Computed values

compound & space group & method & remark & result \\
\hline
HgTiO$_{3}$ & R$\bar{3}$ & r²SCAN+U & - & average volume per atom 12 Å3/atom \\
Hg$_{3}$Cd$_{4}$Te$_{6}$I$_{2}$ & P3m1 & r2SCAN & - & calculated energy band gap 1.1 eV \\
AgRuPO$_{5}$ & I4/mmm & r²SCAN+rVV10 & - & ΔE$_{f}$ -1.3 eV/atom \\
Zr2O3(CO3) & C2/m & r²SCAN+rVV10 & - & ΔE$_{f}$ -2.9 eV/atom \\
Tb$_{2}$Fe$_{2}$Si$_{2}$C & C2/m & r2SCAN & - & spin polarisation of the current along its most favourable direction 0.00 %; largest altermagnetic band splitting 0.00 eV; average altermagnetic (AM) splitting of opposite-spin bands 0.000 eV \\
Sn2IrO6 & P21/c & r²SCAN+rVV10 & the magnetic order is undecided & magnetization M 0.0 μB per atom \\
ScAlZrSe$_{5}$ & Pnma & r²SCAN+rVV10 & - & mass density 4.35 g/cm^3; energy relative to the most stable decomposition products 35 meV atom⁻¹; cohesive energy per atom 4.92 eV/atom \\
YIn3N4 & Pnma & r2SCAN & - & calculated energy band gap 0.9 eV \\